Computed values

Formula  Symmetry  Case  Theory  Remark  Result
native oxide of molybdenum, modeled as amorphous MoO₃ with 4.1 OH per nm²  -  bis(acetylacetonato)dioxomolybdenum adsorbed, 1.46 nm² periodic slab, gas held at 10 Pa  transition-state theory on r2SCAN+rVV10  not checked against measurements; one patch of a glass that a learned potential made  log10 of the equilibrium fractional coverage by the intact molecule, ignoring reactions (250 °C) 0.0
zinc-blende InP  F-43m  F on P's site, neutral, F relaxed off the site, like an interstitial beside a vacancy  DFT (r2SCAN)  -  distance from F to In (the 2 nearest In among the neighbors of F and of its starting site) 2.22 Å; distance from F to In (the 3rd nearest In among the neighbors of F and of its starting site) 3.04 Å; distance from F to In (the 4th nearest In among the neighbors of F and of its starting site) 3.12 Å
gaseous (hexafluoroacetylacetonato)(vinyltrimethylsilane)copper (Cu(hfac)(vtms))  -  C atom (bonded to H and 2 C), isolated-molecule calculation  HSE06 ΔSCF on r2SCAN+rVV10 geometries  its lab check passed, but lacked some of these elements  core-level C 1s binding energy (from the vacuum level, calibrated to one measured line) 290.73 eV; core-level C 1s binding-energy shift (relative to C bonded to 4 H in gaseous CH4) -0.11 eV
Al(CH₃)₃ on Al/Ni-terminated NiAl(110)  -  -  rev-vdW-DF2  this method missed its lab check  adsorption energy (negative if bound) -0.91 eV; formation energy (against Al(s), CH4(g) and H2(g)) 1.10 eV
LaScO₃ with the perovskite structure  -  (001) film, -3% epitaxial strain, P21/m structure, pseudocubic cell with a ≤ b  PBEsol on r2SCAN+rVV10 geometries  not checked against measurements  mean Born effective charge of O along a -2.82 e; mean Born effective charge of O along b -2.70 e; mean Born effective charge of O along c -2.76 e
InGaZnO₄ in a low-density amorphous state at 5.24 g/cm³  -  O atom (bonded to 1 In, 1 Ga and 1 Zn; 2.87 Å from the defect) at an O vacancy holding one H (charge -1; as H on metal; the missing O was bonded to 1 Ga and 2 Zn; nearest metals Zn at 1.6 Å, Ga at 1.7 Å, Zn at 2.1 Å, Zn at 2.8 Å and Zn at 3.7 Å)  HSE06 on r2SCAN geometries  such values missed their lab check; a learned potential made the glass; it may ionize in a larger cell; metals trap two of the electrons, and in HSE06 such forms are almost never as stable as charge +1  quadrupole coupling C_Q of ¹⁷O 5.14 MHz
surface reaction CH₂CHC(ads) + O(ads) → CHCHC(ads) + OH(ads) on Co(0001)  -  -  harmonic transition-state theory on optB88-vdW//rev-vdW-DF2  the same calculation in rev-vdW-DF2 missed its lab check on barriers  log10 of the forward rate constant in s⁻¹ (200 °C, per site at unit coverages) 1.2; log10 of the forward rate constant in s⁻¹ (300 °C, per site at unit coverages) 3.3; log10 of the forward rate constant in s⁻¹ (400 °C, per site at unit coverages) 4.8; log10 of the backward rate constant in s⁻¹ (300 °C, per site at unit coverages) 5.2
dimerized Si(100)-(2×1), θ(H) = 1 ML, one H on every dimer atom  -  reaction Si-H* + AlMe3 → Si-AlMe2* + CH4 (ligand exchange on a hydrogen-ended surface), slab model with a 1.18 nm² lateral cell  transition-state theory on r2SCAN+rVV10  not checked against measurements  log10 of the rate of crossing the barrier in s⁻¹ (from the gas at 1 Torr, per free site, 100 °C) -6.4; log10 of the rate of crossing the barrier in s⁻¹ (from the gas at 1 Torr, per free site, 200 °C) -5.0; log10 of the rate of crossing the barrier in s⁻¹ (from the gas at 1 Torr, per free site, 300 °C) -4.1; log10 of the rate of crossing the barrier in s⁻¹ (from the gas at 1 Torr, per free site, 400 °C) -3.4; log10 of the rate constant of crossing the barrier in s⁻¹ (from the adsorbed state, 100 °C) 0.2; log10 of the rate constant of crossing the barrier in s⁻¹ (from the adsorbed state, 200 °C) 2.8
the Rh adatom on fcc Rh(100)  -  in a larger cell of 175 sites, ideal cut  DFT (r2SCAN)  this method missed its lab check; may include the magnetism of the slab's underside; uses lower magnetic states in which it wasn't relaxed  migration barrier 0.93 eV
(100)-oriented Si₀.₅Ge₀.₅ in the 2×1 dimer reconstruction with one chemisorbed H at every dimer atom  -  C atom (in C5H3F6O2; bonded to H and 2 C) of reacted hexafluoroacetylacetone (enol) (turned into C5H3F6O2 (with H from the slab, on Si)), adsorbate coverage of 0.82 per nm²  r2SCAN on r2SCAN+rVV10 geometries  one random arrangement of the alloy; other products may be lower  Bader charge of C (ground state) -0.09 e; Bader charge of C (with the core hole, counting its charge) -1.23 e; adsorbate's gain of Bader electrons with the core hole (which overstates the charge transfer) 0.10
F at an interstitial site in amorphous In-Zn oxide (In:Zn = 5:1 at. ratio)  -  fluoride site at q = -1, F–In bond lengths 2.11 and 2.12 Å, Fermi level at the CBM, referenced to ½F₂  HISS  a learned potential made the glass; not checked against measurements; one site in one model  formation energy (charge -1) -3.67 eV
amorphous Si₃N₄ with surface densities of 4.3 NH₂ and 4.3 NH per nm²  -  reaction NH2* + nPrCOOH → C4H7O2* + NH3 (nPrCOOH = butanoic acid), 1.16 nm² of surface per supercell  r2SCAN+rVV10  this method missed its lab check on barriers; its edge-sharing tetrahedra may be unusually reactive; one patch of a glass that a learned potential made; the slab has a lower form  activation barrier (from the adsorbed state) 0.89 eV; transition-state energy (relative to the separated reactants) -0.23 eV
interstitial H near the interface of Al2O3 on As-terminated In0.5Ga0.5As(001)  -  1.6 Å into the In0.5Ga0.5As from interface 2, the lower As-terminated (001) face of In0.5Ga0.5As against Al2O3, bonded to 1 As at charge +1, bonded to 1 As at charge -1, Fermi level at the VBM of In0.5Ga0.5As, against H2 molecules  DFT (r2SCAN)  one site in one model; not checked against measurements  formation energy (charge +1) -0.02 eV; formation energy (charge 0) 0.36 eV
beta-Ga₂O₃  -  N at an interstitial site, charge state +3  DFT (r2SCAN)  such values missed their lab check; metastable, as the same atoms form a lower defect  initial-state O 1s binding-energy shift from the perfect crystal (mean over 2 atoms 4.1 Å from the defect's centre) 1.42 eV
P21/c ZrO₂ with 3.12% of the cations replaced by Ca and 6.25% by Nb  -  stress-free, Zr₂₉Nb₂CaO₆₄ SQS supercell, one configuration  hybrid DFT (HSE06)  not checked against measurements  shortest edge of the pseudocubic cell 5.146 Å; middle edge of the pseudocubic cell 5.194 Å; longest edge of the pseudocubic cell 5.322 Å
wz-AlN with a cation-site Dy concentration of 33.3%  -  stress-free, Al₃₂Dy₁₆N₄₈ SQS supercell, one configuration  r2SCAN+rVV10  -  longitudinal sound speed along c at open circuit 6.85 km/s
La_Hf at the 180° domain wall on (110) in polar orthorhombic Hf₀.₅Zr₀.₅O₂ (space group Pca2_1)  -  with the tetragonal pattern reversed and the polar layers in register, cations ordered in planes that alternate along c, charge -1, defect at (0, 0, 0) of the non-polar parent's cell, one defect per 74 Å² of wall, wall moving with oxygen crossing the cation plane  PBEsol on r2SCAN+rVV10 geometries  not checked against measurements; depends on the cell's width  barrier for the same area of wall without the defect 0.256 eV
Cl dopant at the O site of amorphous In-Ga-O with cation ratio In:Ga = 1:1  -  at an O site with original bond lengths of 1.84 and 1.86 Å (Ga–O) and 2.08 Å (In–O), E_F at the CBM, relative to ½Cl₂ and ½O₂  HSE06 (relaxed in HSE06)  a learned potential made the glass; not checked against measurements; one site in one model; includes a lasting rearrangement of the glass  formation energy (charge +1) 1.94 eV
ligand redistribution TiCl₄(g) + BH₃(g) → TiHCl₃(g) + BH₂Cl(g)  -  -  collision-limit rate theory on PW6B95-D3(BJ)//ωB97X-D3(BJ)  not checked against measurements; no saddle was found, and the real rate may be far lower  log10 of an upper bound on the rate constant in cm³ molecule⁻¹ s⁻¹ (100 °C, high-pressure limit) -17.8; log10 of an upper bound on the rate constant in cm³ molecule⁻¹ s⁻¹ (200 °C, high-pressure limit) -15.7; log10 of an upper bound on the rate constant in cm³ molecule⁻¹ s⁻¹ (300 °C, high-pressure limit) -14.3; log10 of an upper bound on the rate constant in cm³ molecule⁻¹ s⁻¹ (400 °C, high-pressure limit) -13.3
GaP  -  Si replacing Ga next to a Ga vacancy defect, lowest-energy state along the hop path  DFT (r2SCAN)  not checked against measurements  relaxation volume (charge -2, Fermi level at the valence band top) -16.4 Å³; relaxation volume (charge -2, Fermi level at the conduction band bottom) -10.3 Å³
ferroelectric SrBi₂Ta₂O₉  -  Hf replacing Bi  DD-RSH-CAM  -  distance from the Hf atom to its nearest neighbour, O (charge +1) 1.93 Å; displacement of the Hf atom from the lattice site (charge +1) 0.31 Å
elementary step cyclo[CH(O)CHCHCHCH]* → cyclo[CCHCH(O)CHCH]* + H* on the W(110) surface  -  -  harmonic transition-state theory on optB88-vdW//rev-vdW-DF2  the same calculation in rev-vdW-DF2 missed its lab check on barriers  log10 of the forward rate constant in s⁻¹ (200 °C) 5.4; log10 of the forward rate constant in s⁻¹ (300 °C) 6.7; log10 of the forward rate constant in s⁻¹ (400 °C) 7.7; log10 of the backward rate constant in s⁻¹ (300 °C, per site at unit coverages) 4.3
elementary step Al(Me-amd)I2* → AlI₂* + Me-amd* on the Al/Co-terminated CoAl (110) facet  -  Me-amd: N,N'-dimethylacetamidinate  optB88-vdW//rev-vdW-DF2  the same calculation in rev-vdW-DF2 missed its lab check; close to its periodic image, so may depend on the cell's size; only an estimate, as no saddle converged; further bonds break past the saddle  energy of the transition state relative to the gas-phase reactant -0.69 eV
4H-SiC  -  N replacing C next to a Si vacancy defect, 4H polytype, charge -2, spin 1/2, on the hexagonal site of C and the quasi-cubic site of Si, about C1 symmetry, nucleus: C with 3 Si at 1.83 to 1.84 Å, with the most spin  PBEsol on HSE06 geometries  -  isotropic ¹³C hyperfine coupling a 84.9 MHz; axial ¹³C hyperfine coupling b (A∥ = a + 2b) 46.7 MHz; net spin on the atom (in its Voronoi cell) 0.540 electrons